First-principles data

additional Y atom in carbon-doped oxide (SiCOH) with one methyl per Si atom, charge q = +2, E$_{F}$ − E$_{VBM}$ = E$_{g}$/2, mean of the per-cell minimum-energy sites by r2SCAN (remark: not checked against measurements; the glass is a bond-switching model) → solution energy (against bulk Y) 1.24 eV, solution energy (against a free Y atom) -2.87 eV
HfB$_{2}$ [P6/mmm], interstitial Os atom by PBEsol on r2SCAN geometries (remark: not checked against measurements; may not be converged with the cell's size; it pushes an atom of B off its site) → solution energy (against bulk Os) 10.54 eV
amorphous Zr2Al2O7, one Kr atom, at one cell's lowest site, centred 1.58 Å from the nearest atom of the undisturbed glass, closest contact Kr to O 2.58 Å by PBE0-D3(BJ) on r2SCAN+rVV10 geometries (remark: not checked against measurements; a learned potential made the glass; bonds of the glass change) → solution energy (from the free gas, negative if bound) 2.39 eV
IrSi [Pnma], interstitial Fe by optB86b-vdW on r2SCAN geometries (remark: not checked against measurements) → solution energy (against bulk Fe) 1.03 eV
CoSi$_{2}$ [Fm-3m], Cd incorporated on the Si sublattice, rich limits from the elemental reference phases or the onset of spontaneous vacancy formation, neglecting secondary compound phases by PBEsol on r2SCAN geometries (remark: not checked against measurements) → solution energy (Co-rich, Cd from bulk Cd) 1.81 eV, solution energy (Si-rich, Cd from bulk Cd) 2.67 eV
WSi2 [I4/mmm], Ge on Si's site, rich limits set by the pure elements or spontaneous vacancies, ignoring other compounds by RPBE on r2SCAN geometries (remark: not checked against measurements; may not be converged with the cell's size) → solution energy (W-rich, Ge from bulk Ge) 0.33 eV, solution energy (Si-rich, Ge from bulk Ge) 0.79 eV
NbAl3 [I4/mmm], Os on Nb's site, rich limits set by the pure elements or spontaneous vacancies, ignoring other compounds by r2SCAN (remark: not checked against measurements) → solution energy (Nb-rich, Os from bulk Os) 1.36 eV, solution energy (Al-rich, Os from bulk Os) -0.57 eV
interstitial Fe atom in OSG (SiCOH) with two methyl groups per three Si atoms, for q = 0, averaged over cells with only the lowest-energy site of each counted by DD-PBE0 on r2SCAN geometries (remark: not checked against measurements; the glass is a bond-switching model) → solution energy (against a free Fe atom) -0.57 eV